When a tantalum dopant on a lead site in tetragonal PbTiO<sub>3</sub> is calculated with DD-RSH-CAM, the free-to-bound emission linewidth at 300 K (hole capture in charge state +2) is 0.62 eV.

We ran HSE06 on a manganese interstitial defect in α-GaN (remark: a lower state may be missing; this method missed its lab check on levels) and found that its free-to-bound emission linewidth at 300 K (hole capture in charge state +1) is 0.76 eV.

When a lanthanum dopant on a scandium site in bixbyite Sc<sub>2</sub>O<sub>3</sub> (on the 8a site with 6 O neighbours at a mean 2.12 Å) is calculated with HSE06, the FWHM at 300 K of the luminescence from electron capture by a centre of charge +1 is 0.77 eV.

When Sb on P's site in zinc-blende AlP (F-43m) is calculated with DD-RSH-CAM (remark: not converged with the cell's size), the FWHM at 300 K of the luminescence from electron capture by a centre of charge +1 is 0.33 eV.

When a magnesium interstitial defect in t-ZrO<sub>2</sub> is calculated with DD-RSH-CAM (remark: a lower state may be missing; this method missed its lab check on levels), the free-to-bound emission linewidth at 300 K (hole capture in charge state +1) is 0.69 eV.

When interstitial B in 3C-SiC (F-43m) is calculated with DD-RSH-CAM (remark: a lower state may be missing; a charge may not be stable; this method missed its lab check on levels), the free-to-bound emission linewidth at 300 K (hole capture in charge state +2) is 0.57 eV.

When a chlorine dopant on a nitrogen site in BN (F-43m, cubic) is calculated with HSE06, the free-to-bound emission linewidth at 300 K (hole capture in charge state +1) is 0.78 eV.

We ran HSE06 on a boron dopant on a magnesium site in MgAl<sub>2</sub>O<sub>4</sub> spinel (Fd-3m, cubic) (remark: a lower state may be missing; a charge may not be stable; this method missed its lab check on levels) and found that its free-to-bound emission linewidth at 300 K (hole capture in charge state 0) is 1.18 eV.

When a scandium dopant on a magnesium site in tetragonal MgF<sub>2</sub> is calculated with DD-RSH-CAM (remark: this method missed its lab check on levels), the free-to-bound emission linewidth at 300 K (hole capture in charge state 0) is 0.88 eV.

When a rhenium dopant on a tantalum site in B-Ta<sub>2</sub>O<sub>5</sub> is calculated with DD-RSH-CAM, the free-to-bound emission linewidth at 300 K (hole capture in charge state +1) is 0.78 eV.

When a titanium dopant on an aluminum site in YAl<sub>3</sub>N<sub>4</sub> (Cm, monoclinic) (an ordered alloy, on the 2a site with 4 N neighbours at a mean 1.95 Å) is calculated with DD-RSH-CAM (remark: this method missed its lab check on levels), the free-to-bound emission linewidth at 300 K (hole capture in charge state 0) is 0.67 eV.

When a lithium dopant on a germanium site in zinc-blende GeSi is calculated with DD-RSH-CAM (remark: not converged with the cell's size; a charge may not be stable), the free-to-bound emission linewidth at 300 K (hole capture in charge state -2) is 0.18 eV.